Simulation summary

* ordered Sn0.5Ge0.5O2 (space group #113): BLYP average volume per atom 12 Å³ per atom
* CoZr5 (space group #123): HSE computed energy band gap 0.0 eV
* AgAsO4Sr (space group #63): vdW-DF-cx average volume per atom 15 Å³ per atom
* Ni2Sb2Sr (space group #164): HSE (remark: without LO-TO splitting) highest phonon wavenumber at q = 0 (without LO–TO splitting) 224 1/cm
* CaF2 (space group #189): r²SCAN wavenumber of the lowest-lying optical phonon at the Brillouin zone centre (negative if imaginary) 83.36 1/cm, mean electronic dielectric constant ε_∞ 2.351, orientationally averaged refractive index in the long-wavelength limit 1.533, extraordinary minus ordinary refractive index -0.014 [experiment: CaF2 (Fm-3m): electronic permittivity 2.036 (extrapolated from visible refractive index, refractive index dispersion), refractive index 1.43 (mean index), size of the birefringence 0.0025 (evaporated film, from columnar microstructure, optic axis normal to film)]
* MoRu4Y3 (space group #123): GGA-PBEsol elastic stiffness constant C33 223.8 GPa, elastic stiffness constant C44 52.67 GPa, ν_VRH 0.333, polycrystalline longitudinal elastic wave velocity v_l 4.976 km s⁻¹, transverse acoustic velocity v_T in polycrystalline form 2.487 km s⁻¹, elastic-constant Debye temperature T_D 318.8 K
* Mg3Ir2RhSn3 (space group P-62m): GGA-PBEsol average volume per atom 18 Å³ per atom
* MoO6Ta3 (space group #146): HSE DOS within ~0.2 eV of E_F 0.350 states/eV per atom
* CCaInSr2 (space group #123): GGA-PBEsol average volume per atom 29 Å³ per atom
* Cu2InAlO4 (space group C2/m): GGA-PBEsol (remark: without LO-TO splitting) highest phonon wavenumber at q = 0 (without LO–TO splitting) 706 1/cm
* antiperovskite InNSc3 (space group #221): PBEsol+SOC DOS within ~0.2 eV of E_F 0.460 states/eV per atom
* MgS6V2 (space group #12), (001) in-plane biaxial strain of -3%: SOGGA11-X computed smallest direct gap 3.297 eV
* Mo2IrCu (space group Fmmm): r2SCAN+SOC DOS within ~0.4 eV of E_F 0.910 states/eV per atom
* infinite-layer LaNiO2, (001) in-plane biaxial strain of -1.6%: LDA+U DOS within ~0.2 eV of E_F 0.123 states/eV per atom, spin polarization around the Fermi energy 37.40 %, maximum site-projected spin moment 0.845 Bohr magnetons
* MgZr3 (space group I4/mmm), -0.75% biaxial strain in the (001) plane: r2SCAN+D3(BJ) mean Fermi velocity ⟨v_F⟩ 2.591 10⁵ m/s, E_strained − E_unstrained 1.275 meV atom⁻¹, average in-plane stress (σ_xx + σ_yy)/2 (tensile > 0) -1.176 GPa
* cubic CaFeO3 (space group Pm-3m), on the lattice of SrFeO3: LDA total magnetic moment per atom 0.7 Bohr magnetons per atom
* MgPb2S2Se (space group #164): PET-OMAD-S (machine-learned potential) bulk modulus B_0 58 GPa
* CdI6RhTl (space group #149): HSE formation energy per atom -0.7 eV atom⁻¹
* CsKNa2Te2 (space group #99), (110) in-plane biaxial strain of -1.2%: r²SCAN (remark: without LO-TO splitting) highest phonon wavenumber at q = 0 (without LO–TO splitting) 180 1/cm
* InGa3TeSe2S (space group Cm): HSE06+D3(BJ) direction-averaged hole mass m_h (harmonic mean) 0.321 m_e, modulus of rigidity (Hill average) 20.21 GPa, Young's modulus (Voigt–Reuss–Hill average) 50.50 GPa, frequency of the highest optical mode at Γ in the computed cell 318.5 1/cm, ΔE_mix vs. Cm In4TeSe2S and Cm Ga4TeSe2S 9.674 meV atom⁻¹, ν_VRH 0.250
* delafossite CoO2Pd, [11-20], [0001] shear strain component = +2.4%: HSE DOS within ~0.2 eV of E_F 0.078 states/eV per atom
* AsMo (space group #187), under uniaxial strain of -2% in the [0001] direction: r²SCAN mean ε_trans 0.726 %
* AsGaInP (space group #156), (10-10) in-plane biaxial strain of -1.6%: GGA-PBEsol average volume per atom 24 Å³ per atom
* Cu5In (space group #10): GGA-PBEsol (remark: doubtful: it relaxed to a cell whose proportions differ from the given one's by over 8%) average volume per atom 13 Å³ per atom